| Compound | Symmetry | Case | Method | Result |
|---|---|---|---|---|
| LiScPdGe | F-43m | (110) surface plane, 8.8 Å thick | DFT (r2SCAN) | mean distance to the nearest neighbour 2.600 Å; distance between the film's outermost nuclei 9.336 Å; shortest distance between two atoms 2.503 Å |
| UFeSi | Pnma | (010) surface plane, 5.8 Å thick | DFT (r2SCAN) | mean distance to the nearest neighbour 2.355 Å; distance between the film's outermost nuclei 4.267 Å; shortest distance between two atoms 2.240 Å |
| Nb₃Ir₄Zn | P4/mmm | (110) surface plane, 10.1 Å thick | DFT (r2SCAN) | mean distance to the nearest neighbour 2.641 Å; distance between the film's outermost nuclei 9.200 Å; shortest distance between two atoms 2.564 Å |
| GaPbIO₆ | P312 | (11-20) surface plane, 7.8 Å thick | hybrid DFT (HSE06) | mean distance to the nearest neighbour 1.879 Å; distance between the film's outermost nuclei 7.513 Å; shortest distance between two atoms 1.772 Å |
| SrRuGe₃ | I4mm | (100) surface plane, 11.1 Å thick | DFT (r2SCAN) | mean distance to the nearest neighbour 2.586 Å; distance between the film's outermost nuclei 9.081 Å; shortest distance between two atoms 2.380 Å |
| YbAuIn₂ | Cmcm | (001) surface plane, 7.5 Å thick | DFT-PBEsol | mean distance to the nearest neighbour 2.905 Å; distance between the film's outermost nuclei 6.480 Å; shortest distance between two atoms 2.827 Å |
| Fr₂RbSb | P6₃/mmc | (0001) surface plane, 18.0 Å thick | hybrid DFT (HSE06) | mean distance to the nearest neighbour 3.924 Å; distance between the film's outermost nuclei 16.46 Å; shortest distance between two atoms 3.745 Å |
| Ti3Nb2Al2 | R-3m | (10-11) surface, 7.6 Å film | DFT (r2SCAN) | mean distance to the nearest neighbour 2.668 Å; distance between the film's outermost nuclei 6.862 Å; shortest distance between two atoms 2.646 Å |
| FeZn | P4/mmm | (110) surface plane, 10.7 Å thick | DFT-PBEsol | mean distance to the nearest neighbour 2.482 Å; distance between the film's outermost nuclei 9.069 Å; shortest distance between two atoms 2.393 Å |
| Nb₃AsP₂ | Fdd2 | (010) surface plane, 3.6 Å thick | DFT (r2SCAN) | mean distance to the nearest neighbour 2.463 Å; distance between the film's outermost nuclei 2.819 Å; shortest distance between two atoms 2.428 Å |
| Zr3MnAl3Si2 | P-62m | (10-10) surface, 5.7 Å film | DFT (r2SCAN) | mean distance to the nearest neighbour 2.547 Å; distance between the film's outermost nuclei 4.327 Å; shortest distance between two atoms 2.495 Å |
| CdIn₂GeAs₄ | I-42m | (100) surface plane, 6.0 Å thick | DFT (r2SCAN) | mean distance to the nearest neighbour 2.604 Å; distance between the film's outermost nuclei 5.651 Å; shortest distance between two atoms 2.478 Å |
| Ir₃ZnGa₂ | P4/mmm | (110) surface plane, 4.3 Å thick | DFT (r2SCAN) | mean distance to the nearest neighbour 2.604 Å; distance between the film's outermost nuclei 2.435 Å; shortest distance between two atoms 2.591 Å |
| SrPtZn | P4/nmm | (100) surface plane, 4.3 Å thick | DFT (r2SCAN) | mean distance to the nearest neighbour 2.690 Å; distance between the film's outermost nuclei 2.604 Å; shortest distance between two atoms 2.510 Å |
| CrRu3 | P63/mmc | (0001) surface, 8.4 Å film | DFT-PBEsol | mean distance to the nearest neighbour 2.440 Å; distance between the film's outermost nuclei 6.181 Å; shortest distance between two atoms 2.430 Å |
| SrNbO₃ | I4/mcm | (100) surface plane, 5.7 Å thick | DFT (r2SCAN) | mean distance to the nearest neighbour 2.038 Å; distance between the film's outermost nuclei 4.880 Å; shortest distance between two atoms 1.857 Å |
| MnNi₂S₆ | C2/m | isolated sheet, 2L | r2SCAN+rVV10 | mean distance to the nearest neighbour 2.259 Å; height between the outermost atoms 8.192 Å; mean spacing of the layers 5.599 Å |
| Pd₅Au | C2/m | (010) surface plane, 4.1 Å thick | DFT (r2SCAN) | mean distance to the nearest neighbour 2.670 Å; distance between the film's outermost nuclei 2.631 Å; shortest distance between two atoms 2.630 Å |
| La₃Pt₃P₂ | - | slab model of the (001) surface, thickness t ≈ 8 Å (ordered-cell indices), Pd substitution at the outermost Pt sites | DFT-PBEsol | mean distance to the nearest neighbour 2.636 Å; height between the outermost atoms 5.922 Å; distance from a replaced site to the nearest atom of the rest of the film 2.306 Å |
| scandium(III) selenide | R-3m | isolated sheet, 2L | HSE06+D3 | mean distance to the nearest neighbour 2.647 Å; height between the outermost atoms 15.78 Å; mean spacing of the layers 9.546 Å |
| Pd₄Au₄Ag | I4/mmm | (100) surface plane, 12.7 Å thick | DFT (r2SCAN) | mean distance to the nearest neighbour 2.776 Å; distance between the film's outermost nuclei 11.22 Å; shortest distance between two atoms 2.686 Å |
| TaWMo₂ | Immm | (010) surface plane, 6.7 Å thick | DFT (r2SCAN) | mean distance to the nearest neighbour 2.711 Å; distance between the film's outermost nuclei 4.518 Å; shortest distance between two atoms 2.683 Å |
| GaSF | P3m1 | isolated sheet, 2L | r2SCAN+D3(BJ) | mean distance to the nearest neighbour 1.916 Å; height between the outermost atoms 8.075 Å; mean spacing of the layers 5.374 Å |
| BaWN₃ | C2/m | (010) surface plane, 7.7 Å thick | hybrid DFT (HSE06) | mean distance to the nearest neighbour 1.871 Å; distance between the film's outermost nuclei 6.191 Å; shortest distance between two atoms 1.300 Å |
| BaZn2Sb2 | - | (100) film, about 13 Å thick (on the ordered crystal's own axes), with Cu for the outermost Zn | DFT-PBEsol | mean distance to the nearest neighbour 2.774 Å; height between the outermost atoms 10.01 Å; distance from a replaced site to the nearest atom of the rest of the film 2.588 Å |
| Cs₂PbCl₂Br₂ | I4/mmm | (100) surface plane, 5.6 Å thick | hybrid DFT (HSE06) | mean distance to the nearest neighbour 3.011 Å; distance between the film's outermost nuclei 2.892 Å; shortest distance between two atoms 2.671 Å |
| Pb₆S₅Te | P2/m | (110) surface plane, 7.3 Å thick | hybrid DFT (HSE06) | mean distance to the nearest neighbour 2.724 Å; distance between the film's outermost nuclei 6.072 Å; shortest distance between two atoms 2.647 Å |
| Ga₂Al₃As₂Sb₃ | R3m | (11-20) surface plane, 6.3 Å thick | DFT (r2SCAN) | mean distance to the nearest neighbour 2.547 Å; distance between the film's outermost nuclei 4.931 Å; shortest distance between two atoms 2.420 Å |
| CuPdBiSe3 | P212121 | (010) surface, 4.0 Å film | DFT (r2SCAN) | mean distance to the nearest neighbour 2.433 Å; distance between the film's outermost nuclei 2.676 Å; shortest distance between two atoms 2.342 Å |
| FeCo₄Al₅ | P4/mmm | (110) surface plane, 4.0 Å thick | DFT-PBEsol | mean distance to the nearest neighbour 2.431 Å; distance between the film's outermost nuclei 2.439 Å; shortest distance between two atoms 2.407 Å |
| NiAs-type MgTe | P63/mmc | (11-20) surface, 12.5 Å film | hybrid DFT (HSE06) | mean distance to the nearest neighbour 2.863 Å; distance between the film's outermost nuclei 13.45 Å; shortest distance between two atoms 2.861 Å |
| MnFe₂Co | Pmm2 | (110) surface plane, 5.7 Å thick | DFT (r2SCAN) | mean distance to the nearest neighbour 2.410 Å; distance between the film's outermost nuclei 4.658 Å; shortest distance between two atoms 2.376 Å |